DFT results

Formula; Symmetry; Case; Theory; Calculated smallest valence-to-conduction band gap at the same k-point [eV]
Ba2CdAs2; Ibam; fixed Ba2MgAs2 cell; HSE06 hybrid DFT; 1.487
CaN6; Fddd; ε_biax = -2.4% in the (100) plane; B3PW91; 5.005
Sc2S2Te; Immm; +3% biaxial strain in the (001) plane; DD-RSH-CAM; 2.231
MgHg2Zn3Te6; Pmm2; at p = 2 GPa; DFT (PBEsol); 0.626